DFT results

## (11-20)-oriented trigonal WAlN2 surface [P3m1], 5.9 Å thin film
AM05 results
ionization potential (IP): 3.72 eV

## (110)-oriented cubic LiRh2As surface [Fm-3m], 4.1 Å thin film
r2SCAN results
surface energy σ: 1.15 J m-2

## zinc-blende GaP [F-43m], (110) surface, 11.5 Å film
SevenNet-l3i5 (machine-learned potential) results
surface energy σ: 0.68 J m-2
lab value: surface energy = 1.9 J/m² (zinc-blende, (110) face)

## (11-20)-oriented rhombohedral ordered Mg0.5Zn0.5O surface [R3m], 9.7 Å thin film
PBE results
computed bandgap: 1.93 eV
lab value: Mg0.5Zn0.5O (alloy): band gap = 4.5 eV (film, metastable solid solution)

## tetragonal BaCd11 [I4_1/amd], In_Cd center (site 2 of 3), substitution level 1/22
SevenNet-0 (machine-learned potential) results
energy of substitution: -0.01 eV

## spinel zinc thioaluminate
HSE06 results
computed bandgap: 3.45 eV
lab value: band gap = 3.42 eV (spinel)

## alpha-sodium cobalt oxide
PBEsol results
lattice constant a: 2.890 Å
unit-cell parameter c: 15.37 Å
ρ_calc: 5.107 g/cm3
mean nearest-neighbour distance: 2.022 Å
shortest interatomic contact: 1.925 Å
lab value: a = 2.88, c = 15.58 Å (rhombohedral, ABCABC oxygen packing, powder)

## (110)-oriented tetragonal silicon disulfide surface, 12.0 Å thin film
HSE06@PBE results
computed bandgap: 3.59 eV